DFT results

Task: estimate the r2SCAN+rVV10 result for Pa2GeO6 (P21/m).
Answer: mass per unit volume 7.90 g/cc, formation energy with respect to competing phases 77 meV/atom and cohesive energy (E_coh) 7.14 eV/atom

Q: What does r2SCAN meta-GGA give for a (101)-oriented Ba2AcSF5 surface (P4/nmm)?
A: The surface energy γ is 0.55 J/m2.

Task: estimate the r2SCAN meta-GGA result for CaSmPt2 (Amm2) (remark: 4f moments left out).
Answer: magnetic moment per atom 0.00 μ_B/atom

Q: What does band alignment (HSE06, as a correction to r2SCAN+rVV10) give for a (0001)-oriented T2-MgAl2C2 surface (P-3m1) (against: water)?
A: The band-edge margin for hydrogen production at pH 7 with the HSE06 hybrid functional is 2.50 eV, the VBM offset below the O₂/H₂O redox level at pH 7 (HSE06) is -1.21 eV and the HSE06 limiting driving force for water splitting at pH 7 on the most stable surface is -1.21 eV.

Q: What does r2SCAN+rVV10 give for BeAl2O4 (Fd-3m)?
A: The shear elastic modulus is 169 GPa and the Young's modulus E is 407 GPa.
When BeAl2O4 (chrysoberyl) is measured, the shear modulus is 160 GPa (single crystal, 298 K, isotropic aggregate value). When BeAl2O4 (Pnma) is measured, the Young's modulus is 446 GPa.

Task: estimate the r2SCAN+U result for La24V7BO48 (Pm).
Answer: V/N 15.8 Å³ per atom

Q: What does DFT (PBEsol) give for the (01-15) surface of Zr2Cd3 (R-3m)?
A: The work function is 4.15 eV.

Task: estimate the r2SCAN+rVV10 result for Ba6RuPo2 (Fm-3m).
Answer: mass per unit volume 6.12 g/cc, formation energy with respect to competing phases 201 meV/atom, cohesive energy (E_coh) 3.40 eV/atom and D(E_F) 0.79 per eV per atom

Task: estimate the HSE06 hybrid DFT result for Ca2BiMnO6 (Cmc21).
Answer: theoretical E_gap 3.22 eV

Q: What does r2SCAN meta-GGA give for NiGe2O6 (Pnnm)?
A: The magnetic moment per atom is 0.00 μ_B/atom.

Q: What does G0W0@r2SCAN (with r2SCAN's spin-orbit coupling added) give for Sr11P6O2 (C2)?
A: The theoretical minimum direct band gap (G0W0+SOC) is 2.18 eV and the theoretical E_g,dir − E_g (G0W0+SOC) is 0.00 eV.

Q: What does r2SCAN+rVV10 give for a (11-20)-oriented wurtzite GeSi surface (P63mc)?
A: The surface energy γ is 1.37 J/m2.